DFT results

We ran HSE06 on r2SCAN geometries on a Zn atom (neighbours O at 1.87 and 1.98 Å; H at 1.75 Å; nearest metal Zn at 2.47 Å; 1.65 Å from the defect) at an O vacancy holding one H (charge 0; as H on metal; the missing O was bonded to 1 In and 3 Zn; nearest metals Zn at 1.7 Å, Zn at 2.0 Å, Zn at 2.2 Å, In at 2.7 Å and Zn at 3.2 Å) in a-In-Zn-O (cation ratio In:Zn = 1:5) (remark: not checked against measurements; a learned potential made the glass; the isotropic part lacks core polarization) and found that its isotropic ⁶⁷Zn hyperfine coupling is 138 MHz, its principal ⁶⁷Zn hyperfine value (smallest in size) is 125 MHz, its principal ⁶⁷Zn hyperfine value (middle in size) is 126 MHz and its principal ⁶⁷Zn hyperfine value (largest in size) is 164 MHz. We ran LAK on r2SCAN geometries on a Zn atom (neighbours O at 1.86, 1.95 and 2.10 Å; H at 1.69 Å; nearest metal Zn at 2.70 Å; 1.69 Å from the defect) at an O vacancy holding one H (charge 0; as H on metal; the missing O was bonded to 1 In and 3 Zn; nearest metals Zn at 1.9 Å, Zn at 2.1 Å, Zn at 2.3 Å, In at 2.5 Å and Ga at 3.7 Å) in a-InGaZnO4 (cooling rate 270 K/ps) (remark: not checked against measurements; a learned potential made the glass; the structure isn't a minimum in HSE06; the isotropic part lacks core polarization; this form is never the stable one in HSE06) and found that its isotropic ⁶⁷Zn hyperfine coupling is 15.9 MHz, its principal ⁶⁷Zn hyperfine value (smallest in size) is 14.6 MHz, its principal ⁶⁷Zn hyperfine value (middle in size) is 14.9 MHz and its principal ⁶⁷Zn hyperfine value (largest in size) is 18.2 MHz. We ran HSE06 on r2SCAN geometries on a Zn atom (neighbours O at 1.86, 1.87 and 1.97 Å; nearest metal Ga at 2.89 Å; 2.34 Å from the defect) at an O vacancy (charge +1; the missing O was bonded to 2 Ga and 1 Zn; nearest metals Ga at 1.9 Å, Zn at 2.3 Å, Ga at 2.4 Å, Zn at 3.1 Å and Ga at 3.5 Å) in a-InGaZnO (In:Ga:Zn = 1:1:2) (remark: not checked against measurements; a learned potential made the glass; the isotropic part lacks core polarization; this form is never the stable one in HSE06) and found that its isotropic ⁶⁷Zn hyperfine coupling is 45.2 MHz, its principal ⁶⁷Zn hyperfine value (smallest in size) is 35.5 MHz, its principal ⁶⁷Zn hyperfine value (middle in size) is 42.1 MHz and its principal ⁶⁷Zn hyperfine value (largest in size) is 58.0 MHz. We ran LAK on r2SCAN geometries on a Zn atom (neighbours O at 1.93, 2.02 and 2.02 Å; nearest metal Zn at 2.65 Å; 1.85 Å from the defect) at an O vacancy holding one H (charge 0; as H on metal; the missing O was bonded to 1 Ga and 3 Zn; nearest metals Zn at 1.8 Å, Ga at 1.9 Å, Zn at 1.9 Å, Zn at 2.0 Å and Zn at 3.7 Å) in a-Ga-Zn-O (cation ratio Ga:Zn = 1:1) (remark: not checked against measurements; a learned potential made the glass; it may ionize in a larger cell; the isotropic part lacks core polarization; this form is never the stable one in HSE06) and found that its isotropic ⁶⁷Zn hyperfine coupling is 365 MHz, its principal ⁶⁷Zn hyperfine value (smallest in size) is 353 MHz, its principal ⁶⁷Zn hyperfine value (middle in size) is 353 MHz and its principal ⁶⁷Zn hyperfine value (largest in size) is 389 MHz.